Computed values

At the DD-PBE0 on r2SCAN geometries level, an extra Sc atom in porous OSG (SiCOH) with CH3:Si = 2:3 (lowest-energy site per supercell, averaged over supercells) (remark: not checked against measurements; the glass is a bond-switching model) shows a transition level above valence band (+2/+1) of 4.89 eV and a transition level above valence band (+1/0) of 7.70 eV. At the binary-encounter-Bethe (BEB) theory on G0W0 levels//ωB97X-D3(BJ) level, gaseous ScCl2(OSiMe3) (name: dichloro(trimethylsiloxo)scandium) (remark: not checked against measurements) shows a peak total electron-impact ionization cross section of 24.6 Å² and an electron energy at the peak of the ionization cross section of 72 eV. According to r2SCAN+rVV10, the band of the rock of CH3 bonded to Al (mixed with the Zn-O stretch of O bonded to Al and three Zn; Al-C stretch of CH3 bonded to Al; the 4th highest in wavenumber of 4 such; one mode per cell) at the reacting site before the step AlMe2* → AlMe* + Me* (earlier: AlMe3 monomer dissociates at its bond to Me) on adsorbate-free amorphous InGaZnO₄ (cell area 1.2 nm²) (remark: one small patch, and a learned potential made the glass) has a share of the named motion in the band of 40 %. According to r2SCAN on HSE06 geometries, the Hᵢ-Al_{Zr} complex in HZO (Pc, No. 7) (polar orthorhombic phase, Hf and Zr in alternate (001) planes, charge -1, spin 1/2, about C1 symmetry, nucleus: Zr with 7 O at 2.09 to 2.48 Å, with the most spin) (remark: this charge is never the stable one) has a net spin on the atom (in its Voronoi cell) of 0.424 electrons. According to r2SCAN on r2SCAN+rVV10 geometries, 2H-WSe₂ (P63/mmc) with a substitutional Os_W density of 6.7×10²⁰ cm⁻³ (4.17% of the W sublattice) (bulk layered crystal, periodic neutral dopants, undoped r2SCAN+rVV10 lattice, site symmetry mm2, no SOC) (remark: not checked against measurements; one dopant per cell can't show mixed charge states) has a number of free carriers per dopant in the host's bands of 0.00. At the HSE06 level, substitutional N on an O site with added F near the amorphous Al₂O₃/amorphous InGaZnO₄ interface (0.2 Å deep in a-InGaZnO₄, measured from interface 1) (remark: one site in one model; one charge is only metastable; the glass itself may hold the carrier; includes a wider rearrangement of the stack; its depth differs with its charge; this method missed its lab check) shows a transition level above valence band of amorphous InGaZnO4 (+4/+3) of 2.88 eV and a transition level above valence band of amorphous InGaZnO4 (+3/+2) of 2.83 eV. According to r2SCAN, As on Ga's site with added H near the interface of Al2O3 on cation-terminated In0.5Ga0.5As(001) (3.1 Å below interface 1 on the In₀.₅Ga₀.₅As side, top Al₂O₃/cation-terminated In₀.₅Ga₀.₅As(001) interface) (remark: one site in one model; one charge is only metastable; its depth differs with its charge; the same calculation in HSE06 missed its lab check) has a transition level above valence band of In0.5Ga0.5As (0/-1) of 0.52 eV. At the HSE06 level, an As vacancy–F complex in the interface region of Al₂O₃ on the Ga-terminated (001) surface of GaAs (1.7 Å below interface 1 on the GaAs side, top Al₂O₃/cation-terminated GaAs(001) interface) (remark: one site in one model; the defect moves or rebonds away from this site; includes a wider rearrangement of the stack; a lower state of another sort isn't counted; not checked against measurements) shows a binding energy (positive if bound) relative to a free F atom (charge +1 before and after) of 4.09 eV and a binding energy (positive if bound) relative to a free F atom (Fermi level at the VBM of GaAs) of 4.82 eV. According to r2SCAN ΔSCF on r2SCAN+rVV10 geometries, a Mo atom (bonded to 2 O and 2 Cl, and to O of the surface) of intact adsorbed MoO2Cl2 on (3OH + H₂O)/AlN(0001) with one adsorbate on each top-layer Al (surface coverage 1.00 nm⁻²) (remark: not checked against measurements; the slab has an unscreened polarization field; the surface is metastable, as it has a lower form; less sure, as electrons probably drifted into a level that the hole pulls down; less sure for a transition metal in a compound) has a core-level Mo 3d5/2 binding-energy shift (relative to Mo bonded to 2 O and 2 Cl in gaseous MoO2Cl2) of -1.85 eV and a final-state (screening) part of the Mo 3d5/2 shift (relative to Mo bonded to 2 O and 2 Cl in gaseous MoO2Cl2) of -1.60 eV. According to LAK with a full core hole on r2SCAN geometries, an O atom (neighbours Ga at 1.82 Å (which has 4 O), Zn at 2.04 Å (4 O), In at 2.07 Å (5 O)) in amorphous In-Ga-Zn oxide (In:Ga:Zn = 1:3:2) (defect-free, quenched sample 7, 1 eV broadening, energy scale calibrated to ZnO's measured peak) (remark: such values missed their lab check; a learned potential made the glass) has an onset of the O K-edge absorption (where the cross-section reaches 0.25 Mb) of 531.60 eV, a centroid of the O K-edge absorption (over 528 to 548 eV) of 538.56 eV, a peak energy of the O K-edge absorption (1st of 4 peaks) of 533.0 eV, a peak energy of the O K-edge absorption (2nd of 4 peaks) of 537.0 eV, a peak energy of the O K-edge absorption (3rd of 4 peaks) of 539.6 eV and a peak energy of the O K-edge absorption (4th of 4 peaks) of 546.1 eV. At the B3LYP-D4/C-PCM with no outer waters level, [Zr(C₅H₈NO₂)(OH)₃(H₂O)] (solvent: water) (distorted octahedral, singlet, ligand bound by 1 amine N and 1 carboxyl O; ligand, in any protonation state: L-prolinate) shows a highest harmonic wavenumber of 3849 cm-1. According to transition-state theory on r2SCAN+rVV10, an isolated sodium adatom on Ru(0001) at full hydrogen coverage of the fcc hollows (remark: this method missed its lab check on barriers) has a rate per path of hopping in the easiest direction (25 °C) of 4.9e+10 s⁻¹ and a rate per path of hopping in the easiest direction (100 °C) of 1.2e+11 s⁻¹. According to DD-r2SCAN, a N_{O} center in bixbyite scandium oxide (total spin moment of 1 μB in the +4 charge state and 2 μB in the +3 charge state, with a metastable structure in the +4 charge state) (remark: may be a broken-symmetry spin state; one charge is never the lowest (negative U); an unsure charge correction; the host itself traps this carrier about as well) has a transition level above valence band (+4/+3) of 0.51 eV and a transition level below conduction band (+4/+3) of 6.20 eV. At the r2SCAN level, a hydroxyl's H at interstitial H (charge +1) in a-InGaZnO (In:Ga:Zn = 5:1:6) (remark: such values missed their lab check, which had only other elements; a learned potential made the glass; some sites aren't minima in HSE06; some sites include a lasting rearrangement of the glass) shows a size of the quadrupole coupling C_Q of ²H (mean over 30 sites) of 0.240 MHz, a size of the quadrupole coupling C_Q of ²H (lowest of 30 sites) of 0.128 MHz, a size of the quadrupole coupling C_Q of ²H (highest of 30 sites) of 0.304 MHz, a scatter (1σ) of the size of the quadrupole coupling C_Q of ²H (over 30 sites) of 0.051 MHz, a size of the quadrupole coupling C_Q of ²H (mean over the 11 sites where its O is bonded to 2 In and 1 Zn) of 0.242 MHz and a size of the quadrupole coupling C_Q of ²H (mean over the 7 sites where its O is bonded to 3 In) of 0.241 MHz. According to PBEsol on r2SCAN+rVV10 geometries, a shorted capacitor of polar (Pca21) Hf0.5Zr0.5O2 (001) between N-ended VN(111) electrodes (8 cation planes thick, ordered alloy, rock-salt VN strained to fit the film, abrupt single-domain model, polarization counted from cubic fluorite) (remark: not checked against measurements; an electrode reconstructed; sensitive to spin) has an out-of-plane electric field in the film (negative if it opposes the polarization) of 8.2 MV/cm. At the ωB97X-D3(BJ) level, the precursor complex in the gas-phase ligand metathesis of InHF₂ with AlH₃ giving InH₂F and AlH₂F (2S+1 = 1) shows a In-F distance (bond that the reaction breaks) of 1.93 Å, a In-F Mayer bond order (bond that the reaction breaks) of 0.86, a Al-H distance (bond that the reaction breaks) of 1.77 Å, a Al-H Mayer bond order (bond that the reaction breaks) of 0.51, a In-H distance (bond that the reaction forms) of 1.89 Å and a In-H Mayer bond order (bond that the reaction forms) of 0.42. According to optB86b-vdW on r2SCAN geometries, a Re_{Ti} center in titanium disilicide (Cmcm, No. 63) (remark: not checked against measurements) has a solution energy (against bulk Re and bulk Ti) of 2.38 eV. According to HSE06 on r2SCAN geometries, a Ga atom (bonded to 4 O; 3.21 Å from the defect) at an O vacancy (charge 0; the missing O was bonded to 2 In, 1 Ga and 1 Zn; nearest metals Zn at 1.7 Å, Ga at 2.0 Å, In at 2.4 Å, In at 2.6 Å and Ga at 3.2 Å) in amorphous In-Ga-Zn oxide (In:Ga:Zn = 4:1:1) (remark: such values missed their lab check; a learned potential made the glass) has a quadrupole coupling C_Q of ⁷¹Ga of 16.1 MHz. According to HSE06, a Cu_{Ge} center in germanium (at the measured lattice, charge -1, spin 1, about C3v symmetry, nucleus: Cu with 4 Ge at 2.31 to 2.35 Å, part of the defect and with the most spin) (remark: the ground state is unsure; probably depends on the cell's size; sensitive to the k-mesh) has a net spin on the atom (in its Voronoi cell) of 0.287 electrons, a net s spin on the atom (in its PAW sphere) of -0.002 electrons, a net p spin on the atom (in its PAW sphere) of 0.048 electrons and a net d spin on the atom (in its PAW sphere) of 0.107 electrons. According to r2SCAN with HSE06 band edges, a Be_{La} center in hexagonal lanthanum oxide (Δμ_i = 0 for all elements, relative to the elemental phases) (remark: not checked against measurements) has a formation energy with Fermi level in mid gap of 4.16 eV and a most stable charge with Fermi level in mid gap of -1 e. At the harmonic transition-state theory on r2SCAN+rVV10//rev-vdW-DF2 level, CH₂CHCHCH₂(ads) → CH₂CHCHCH(ads) + H(ads) on the Ir(100) surface (remark: the same calculation in rev-vdW-DF2 missed its lab check on barriers) shows a log10 of the forward rate constant in s⁻¹ (200 °C) of 10.5, a log10 of the forward rate constant in s⁻¹ (300 °C) of 10.8, a log10 of the forward rate constant in s⁻¹ (400 °C) of 11.1, a log10 of the backward rate constant in s⁻¹ (300 °C, per site at unit coverages) of 6.5 and a log10 of the reaction probability per collision from the gas (300 °C) of 0.0. At the harmonic transition-state theory on rev-vdW-DF2 level, the reaction SiH₄* → SiH₃* + H* on Rh(111) precovered with 1.3 hfac per nm² (1.57 nm² cell, hfac: hexafluoroacetylacetonate) (remark: this method missed its lab check on clean surfaces' barriers; no saddle, as the path falls straight to the products; further bonds break past the saddle) shows a log10 of the backward rate constant in s⁻¹ (300 °C, per site at unit coverages) of -9.8 and a log10 of the reaction probability per collision from the gas (300 °C, if the layer doesn't block it) of -0.2. At the r2SCAN level, a Ga atom (with a share of the trapped electrons; neighbours O at 1.85, 1.86 and 1.90 Å; nearest metal Ga at 2.39 Å; 3.2 Å from the defect) at interstitial H (charge -1; as a hydroxyl; nearest metals Ga at 2.5 Å, Ga at 2.5 Å, Ga at 2.5 Å, Zn at 2.6 Å and Ga at 3.2 Å) in amorphous Ga-Zn mixed oxide with a molar Ga-to-Zn ratio of 5:1 (remark: a learned potential made the glass; metals trap two of the electrons) shows a gain of s electrons in the atom's sphere (relative to the same atom without the defect) of 0.08. At the PBE0-D3(BJ)//ωB97X-D3(BJ) level, the entrance-channel complex of the protolysis PtCl₂(CO)₂(g) + (CH₃)₂NNH₂(g) → Pt(CH₃N(CH₃)NH)Cl(CO)₂(g) + HCl(g) (2S+1 = 1) (remark: not checked against measurements) shows an enthalpy at 298 K relative to the separated reactants of -37.9 kJ/mol. At the RPBE//rev-vdW-DF2 level, H2O adsorbed on Mo(321) precovered with 3.6 N(CH3)2 per nm² (1.11 nm² cell) (remark: the same calculation in rev-vdW-DF2 missed its lab check on clean surfaces) shows an adsorption energy (negative if bound) of 0.08 eV and a change in adsorption energy from the clean surface (positive if weaker) of 0.55 eV. At the LC-ωPBE-D3(BJ)/SMD//B3LYP-D4 level, H₂SO₅-mediated oxidation of the silicon model compound Si(SiH₃)₂(OH)–H at the Si–H bond in aqueous solution (single-step oxidation, alternative to the lowest path found, 3 added explicit waters, 1 M preassembled etchant) (remark: this method missed its lab check) shows a Gibbs energy barrier at 25 °C (largest rise from the reactants or any minimum reached first) of 141.5 kJ/mol. According to rev-vdW-DF2, the band of the bend of OH bonded to Hf and Si (one mode per cell) at the reacting site after the step Hf-O-H* + GaMe3 → Hf-O-GaMe2* + CH4 (earlier: HfCl4 binds at O-H and loses Cl as HCl, then H2O replaces the grafted group's Cl with OH, releasing HCl (three times)) on α-cristobalite SiO2(101) with 4.9 single silanols per nm² (1.6 nm² cell) (remark: such values missed their lab check in r2SCAN+rVV10; the product may have lower forms) has a harmonic wavenumber of 961 cm-1. At the B3LYP-D4/C-PCM level, the first transition state in the aqueous cleavage of the Si-H bond of Si(SiH3)F2-H (a cluster model of silicon) by water (helped by H3PO4) (3 further explicit waters, etchant at 1 mol/L, associative path; at this point: Si-O forms and H transfer) shows a Si-H distance (bond to the leaving group) of 1.480 Å, a magnitude of the imaginary frequency of 508 cm-1, a Si-O distance (forming bond) of 1.889 Å and an angle between the forming bond and the bond to the leaving group of 88 degrees. According to r2SCAN, Bi migration by the vacancy mechanism in Ti3SiC2 (P63/mmc) (on Si's site, paired with a vacancy of Si) (remark: not checked against measurements; activation energies built on it missed their lab check) has a migration barrier (within the (001) plane) of 0.74 eV and a top of the highest hop in which the guest moves (above the lowest guest-vacancy pair) of 0.74 eV. According to harmonic transition-state theory on r2SCAN+rVV10//rev-vdW-DF2, the reaction Si2Cl6* → 2 SiCl3* on Si-terminated CoSi2(111) precovered with 2.7 (EtCp) per nm² (surface cell area 1.49 nm²) (remark: the same calculation in rev-vdW-DF2 missed its lab check on clean surfaces' barriers; only an estimate, as no saddle converged; may be too fast, as any rise to the separated fragments isn't counted) has a log10 of the forward rate constant in s⁻¹ (200 °C) of -19.6, a log10 of the forward rate constant in s⁻¹ (300 °C) of -13.7, a log10 of the forward rate constant in s⁻¹ (400 °C) of -9.5 and a log10 of the reaction probability per collision from the gas (300 °C, if the layer doesn't block it) of -27.1. According to r2SCAN on HSE06 geometries, the Mg_{B}-C_{B} complex in boron nitride (F4̄3m, No. 216) (charge +1, spin 1/2, about Cs symmetry, nucleus: N with 3 B at 1.52 to 1.53 Å and 1 Mg at 1.85 Å, with the most spin) has a quadrupole coupling eQVzz/h of ¹⁴N of -0.51 MHz and a net spin on the atom (in its Voronoi cell) of 0.305 electrons. According to PBEsol on HSE06 geometries, the V_{N}-Ge_{Ga} complex in gallium nitride (charge +1, spin 1/2, about C3v symmetry, nucleus: Ga with 4 N at 1.94 to 1.95 Å, 5.2 Å from the atom with the most spin) (remark: the isotropic part lacks core polarization) has an isotropic ⁶⁹Ga hyperfine coupling a of -9.84 MHz and an axial ⁶⁹Ga hyperfine coupling b (A∥ = a + 2b) of 0.48 MHz.